* H_i in amorphous Ga<sub>2</sub>O<sub>3</sub>, in charge state +1, bonded as H–O(Ga)2 with O–Ga distances 1.90, 2.15 Å, next O 2.32 Å from H: r²SCAN (remark: a learned potential made the glass; this method's wavenumbers just missed their lab check) harmonic O-H stretch wavenumber 3694 cm-1, O-H bond length 0.970 Å, Bader charge of H 0.60 e
* interstitial hydrogen in low-density amorphous InGaZnO<sub>4</sub> (5.53 g/cm³), -1 charge state, Ga–OH–In hydroxyl, d(Ga–O) = 1.93 Å, d(In–O) = 2.22 Å, d(H···O) = 2.03 Å to the next O: r²SCAN (remark: a learned potential made the glass; this method's wavenumbers just missed their lab check) harmonic O-H stretch wavenumber 3573 cm-1, O-H bond length 0.974 Å, Bader charge of H 0.60 e
* interstitial H in non-crystalline Ga-Zn oxide of metal ratio Ga:Zn = 5:1, -1 charge state, Ga–OH–Zn hydroxyl, d(Ga–O) = 1.93 Å, d(Zn–O) = 2.02 Å, d(H···O) = 2.46 Å to the next O: r²SCAN (remark: a learned potential made the glass; this method's wavenumbers just missed their lab check) harmonic O-H stretch wavenumber 3726 cm-1, O-H bond length 0.966 Å, Bader charge of H 0.58 e
* hydrogen interstitial (H_i) in a-In-Ga-Zn-O with In:Ga:Zn = 4:1:1, in charge state +1, bonded as H–O(In)2 with O–In distances 2.15, 2.25 Å, next O 2.16 Å from H: r²SCAN (remark: a learned potential made the glass; this method's wavenumbers just missed their lab check) harmonic O-H stretch wavenumber 3562 cm-1, O-H bond length 0.975 Å, Bader charge of H 0.58 e
* hydrogen interstitial (H_i) in a-In-Ga-Zn-O with In:Ga:Zn = 3:1:2, in charge state -1, bonded as H–O(In)2 with O–In distances 2.17, 2.19 Å, next O 2.01 Å from H: r²SCAN (remark: a learned potential made the glass; this method's wavenumbers just missed their lab check) harmonic O-H stretch wavenumber 3437 cm-1, O-H bond length 0.981 Å, Bader charge of H 0.59 e
* hydrogen interstitial (H_i) in a-In-Ga-Zn-O with In:Ga:Zn = 2:1:1, charge +1, hydroxyl O bonded to In at 2.13, 2.39 and 2.57 Å, next O at 2.67 Å from H: r²SCAN (remark: a learned potential made the glass; this method's wavenumbers just missed their lab check) harmonic O-H stretch wavenumber 3708 cm-1, O-H bond length 0.968 Å, Bader charge of H 0.56 e
* interstitial H in non-crystalline Ga-Zn oxide of metal ratio Ga:Zn = 1:5, charge -1, hydroxyl O bonded to Zn at 2.16, 2.19 and 2.19 Å, next O at 2.1 Å from H: r²SCAN (remark: a learned potential made the glass; this method's wavenumbers just missed their lab check) harmonic O-H stretch wavenumber 3609 cm-1, O-H bond length 0.974 Å, Bader charge of H 0.59 e
* interstitial H in non-crystalline In-Ga oxide of metal ratio In:Ga = 2:1, +1 charge state, Ga–OH–In hydroxyl, d(Ga–O) = 1.84 Å, d(In–O) = 2.21 Å, d(H···O) = 1.78 Å to the next O: r²SCAN (remark: a learned potential made the glass; this method's wavenumbers just missed their lab check) harmonic O-H stretch wavenumber 3500 cm-1, O-H bond length 0.976 Å, Bader charge of H 0.64 e
* interstitial H in non-crystalline In-Si oxide of metal ratio In:Si = 5:1, charge +1, hydroxyl O bonded to In at 2.25, 2.30 and 2.32 Å, next O at 2.3 Å from H: r²SCAN (remark: a learned potential made the glass; this method's wavenumbers just missed their lab check) harmonic O-H stretch wavenumber 3640 cm-1, O-H bond length 0.973 Å, Bader charge of H 0.60 e
* hydrogen interstitial (H_i) in a-In-Ga-Zn-O with In:Ga:Zn = 2:1:2, q = +1, O–H group with O–Zn = 1.93, 2.07 Å, O–In = 2.43 Å, H···O = 1.97 Å to the next O: r²SCAN (remark: a learned potential made the glass; this method's wavenumbers just missed their lab check) harmonic O-H stretch wavenumber 3495 cm-1, O-H bond length 0.979 Å, Bader charge of H 0.61 e
* interstitial H in amorphous In-Ga oxide (In:Ga = 1:2), charge -1, as a hydroxyl whose O is bonded to Ga at 1.99 Å, In at 2.18 Å, with the next O 1.59 Å from H: r²SCAN (remark: a learned potential made the glass; this method's wavenumbers just missed their lab check) harmonic O-H stretch wavenumber 2808 cm-1, O-H bond length 1.012 Å, Bader charge of H 0.63 e
* hydrogen interstitial (H_i) in a-In-Ga-Zn-O with In:Ga:Zn = 5:1:3, +1 charge state, Zn–OH–In hydroxyl, d(Zn–O) = 2.01 Å, d(In–O) = 2.11 Å, d(H···O) = 1.82 Å to the next O: r²SCAN (remark: a learned potential made the glass; this method's wavenumbers just missed their lab check) harmonic O-H stretch wavenumber 3374 cm-1, O-H bond length 0.983 Å, Bader charge of H 0.61 e
* hydrogen interstitial (H_i) in a-In-Ga-Zn-O with In:Ga:Zn = 1:3:6, charge -1, hydroxyl O bonded to Zn at 1.97, 2.10 and 2.12 Å, next O at 2.1 Å from H: r²SCAN (remark: a learned potential made the glass; this method's wavenumbers just missed their lab check) harmonic O-H stretch wavenumber 3588 cm-1, O-H bond length 0.973 Å, Bader charge of H 0.61 e
* interstitial H in amorphous In-Zn oxide (In:Zn = 5:1), charge +1, as a hydroxyl whose O is bonded to Zn at 2.01 Å, In at 2.17 Å, with the next O 2.17 Å from H: r²SCAN (remark: a learned potential made the glass; this method's wavenumbers just missed their lab check) harmonic O-H stretch wavenumber 3707 cm-1, O-H bond length 0.968 Å, Bader charge of H 0.58 e
* interstitial H in amorphous In-Ga-Zn oxide (In:Ga:Zn = 3:2:1), charge +1, as a hydroxyl whose O is bonded to In at 2.12 Å, In at 2.26 Å, with the next O 1.8 Å from H: r²SCAN (remark: a learned potential made the glass; this method's wavenumbers just missed their lab check) harmonic O-H stretch wavenumber 3466 cm-1, O-H bond length 0.976 Å, Bader charge of H 0.59 e
* interstitial H in non-crystalline In-W oxide of metal ratio In:W = 14:1, in charge state +1, bonded as H–O(In)2 with O–In distances 2.09, 2.12 Å, next O 1.59 Å from H: r²SCAN (remark: a learned potential made the glass; this method's wavenumbers just missed their lab check) harmonic O-H stretch wavenumber 3030 cm-1, O-H bond length 0.997 Å, Bader charge of H 0.60 e
* hydrogen interstitial (H_i) in a-In-Ga-Zn-O with In:Ga:Zn = 1:3:2, -1 charge state, Ga–OH–Zn hydroxyl, d(Ga–O) = 1.94 Å, d(Zn–O) = 2.00 Å, d(H···O) = 2.81 Å to the next O: r²SCAN (remark: a learned potential made the glass; this method's wavenumbers just missed their lab check) harmonic O-H stretch wavenumber 3700 cm-1, O-H bond length 0.969 Å, Bader charge of H 0.58 e
* hydrogen interstitial (H_i) in a-In-Ga-Zn-O with In:Ga:Zn = 10:1:1, charge +1, hydroxyl O bonded to In at 2.23, 2.35 and 2.41 Å, next O at 2.29 Å from H: r²SCAN (remark: a learned potential made the glass; this method's wavenumbers just missed their lab check) harmonic O-H stretch wavenumber 3636 cm-1, O-H bond length 0.971 Å, Bader charge of H 0.56 e
* hydrogen interstitial (H_i) in a-In-Ga-Zn-O with In:Ga:Zn = 1:4:1, in charge state -1, bonded as H–O(Ga)2 with O–Ga distances 1.91, 1.95 Å, next O 1.98 Å from H: r²SCAN (remark: a learned potential made the glass; this method's wavenumbers just missed their lab check) harmonic O-H stretch wavenumber 3466 cm-1, O-H bond length 0.980 Å, Bader charge of H 0.63 e
* interstitial H in non-crystalline In-Ga oxide of metal ratio In:Ga = 3:1, in charge state -1, bonded as H–O(In)2 with O–In distances 2.15, 2.20 Å, next O 1.59 Å from H: r²SCAN (remark: a learned potential made the glass; this method's wavenumbers just missed their lab check) harmonic O-H stretch wavenumber 2520 cm-1, O-H bond length 1.028 Å, Bader charge of H 0.62 e
* interstitial H in non-crystalline In-Ga oxide of metal ratio In:Ga = 1:1, -1 charge, hydroxyl H on an O linked to Ga at 1.92 Å and In at 2.21, 2.65 Å, next O at 1.54 Å from H: r²SCAN (remark: a learned potential made the glass; this method's wavenumbers just missed their lab check) harmonic O-H stretch wavenumber 2748 cm-1, O-H bond length 1.013 Å, Bader charge of H 0.61 e
* interstitial H in non-crystalline In-Zn oxide of metal ratio In:Zn = 1:5, charge -1, hydroxyl O bonded to Zn at 1.98, 2.01 and 2.14 Å, next O at 1.93 Å from H: r²SCAN (remark: a learned potential made the glass; this method's wavenumbers just missed their lab check) harmonic O-H stretch wavenumber 3623 cm-1, O-H bond length 0.968 Å, Bader charge of H 0.56 e
* interstitial H in amorphous In-Ga-Zn oxide (In:Ga:Zn = 1:1:2), charge -1, as a hydroxyl whose O is bonded to Ga at 1.85 Å, Zn at 1.97 Å, with the next O 1.65 Å from H: r²SCAN (remark: a learned potential made the glass; this method's wavenumbers just missed their lab check) harmonic O-H stretch wavenumber 3091 cm-1, O-H bond length 0.996 Å, Bader charge of H 0.62 e
* hydrogen interstitial (H_i) in a-In-Ga-Zn-O with In:Ga:Zn = 4:2:3, +1 charge state, Ga–OH–In hydroxyl, d(Ga–O) = 1.93 Å, d(In–O) = 2.28 Å, d(H···O) = 1.66 Å to the next O: r²SCAN (remark: a learned potential made the glass; this method's wavenumbers just missed their lab check) harmonic O-H stretch wavenumber 2845 cm-1, O-H bond length 1.010 Å, Bader charge of H 0.62 e